Calculated properties

| formula | system | functional | remark | result |
|---|---|---|---|---|
| unsupported (112) nanosheet comprising 8 cationic layers of t-Hf0.5Zr0.5O2 (P42/nmc) | indexing cell 3.6 × 3.6 × 5.2 Å, alternate-plane Hf/Zr order, substitution per face: 1 × (2 Cl for one O) per 37 Å² | r2SCAN+rVV10 | not checked against measurements; the film left that phase as it relaxed, and what it became depends on the search | change from the bulk in the spacing between cation layers 1 and 2 (counted from the surface, mean of both faces) -15.6 %; change from the bulk in the spacing between cation layers 2 and 3 (counted from the surface, mean of both faces) 15.2 %; change from the bulk in the spacing between cation layers 3 and 4 (counted from the surface, mean of both faces) -12.4 %; change from the bulk in the spacing between cation layers 4 and 5 (counted from the surface, mean of both faces) 13.6 % |
| slab model of the orthorhombic Pca21 HfO2 (010) surface (free-standing, 6 cation layers) | bare 2×1 slab, polar axis along c | r2SCAN+rVV10 | this method missed its lab check | change from the bulk in the spacing between cation layers 1 and 2 (counted from the face with the higher vacuum level) 4.3 %; change from the bulk in the spacing between cation layers 2 and 3 (counted from the face with the higher vacuum level) -0.7 %; change from the bulk in the spacing between cation layers 3 and 4 (counted from the face with the higher vacuum level) 0.3 %; change from the bulk in the spacing between cation layers 4 and 5 (counted from the face with the higher vacuum level) -0.7 %; change from the bulk in the spacing between cation layers 5 and 6 (counted from the face with the higher vacuum level) 4.4 % |